LaAg2ZnIn (Cmcm) by r2SCAN (remark: doubtful: the cell and its end members may not have kept one structure) → LaAg2Zn2–LaAg2In2 mixing energy (I4/mmm endmembers as reference) 0.666 meV atom⁻¹